We ran B3LYP on Ge$_{2}$PbSeTe$_{2}$ [I4/mmm, No. 139] and found that its theoretical band gap E$_{g}$ is 1.22 eV.

We ran rSCAN on Pd$_{3}$Rh$_{2}$ [R-3m, No. 166] (under 2 GPa) and found that its theoretical band gap E$_{g}$ is 0.00 eV.